First-principles data

tetragonal SnCdSe2 (P4/mmm); PBEsol; volume 24.2 Å³/atom
Rb4Pd3Ni3S8 (C2), +2% biaxial strain in the (001) plane; r2SCAN; longest distance from Pd to its first shell of neighbours 2.366 Å; strain normal to the (001) plane -1.389 %
tetragonal Ba2SnO4 (I4/mmm); CHGNet 0.3.0 (machine-learned potential); elastic constant C44 32.79 GPa; Poisson's ratio (Hill average) 0.308; longitudinal speed of sound in a polycrystal 4.758 km/s; transverse speed of sound in a polycrystal 2.507 km/s; elastic Debye temperature 324.0 K
palmierite-type Sr3P2O8, (0001)-plane biaxial strain: +1.6%, cell clamped out of plane; PBE; mean electron mass 0.42 m_e
CrFeCN (P3m1), -2.4% biaxial strain in the (0001) plane, other dimensions held; PBE; mean distance to the nearest neighbour 1.871 Å; shortest distance from N to its first shell of neighbours 1.869 Å
trigonal InBiSe (P3m1), +1.6% isotropic strain within the (0001) plane; LDA; density of states within about 0.4 eV of the Fermi level 0.527 states/eV per atom
Eu3In2O5F2 (I4/mmm), on the lattice of Ba3In2O5F2; r2SCAN (remark: doubtful); density of states within about 0.4 eV of the Fermi level 0.295 states/eV per atom; spin polarisation near the Fermi level 86.41 %
tetragonal SrAl2HfO6 (P4/mmm), pressurized to 6 GPa; GW (G₀W₀@PBEsol); computed band gap 3.77 eV
cubic CaIr2 (Fd-3m), fixed SrIr2 cell; PBEsol; density of states within about 0.2 eV of the Fermi level 1.044 states/eV per atom
monoclinic ZrSnSi2O8 (Pm); PBEsol; volume 17.0 Å³/atom
trigonal Hf2ZrSe4Te2 (P3m1); r2SCAN+D3(BJ); energy of formation -1.36 eV/atom
monoclinic Al8C3Sn3 (C2/m); PBEsol; energy of formation 0.23 eV/atom
rhombohedral La2Co17C3 (R-3m); PBE; largest spin moment on one atom 1.750 μB
Ti2MoN3 (Immm); SevenNet-l3i5 (machine-learned potential); bulk modulus 253 GPa
orthorhombic HfTi3O8 (C222), [100] axis strained by +2.25%, remaining dimensions unchanged; SCAN; mean electron mass 0.73 m_e
NbMoSe4, sheet; PBEsol; energy of formation -0.77 eV/atom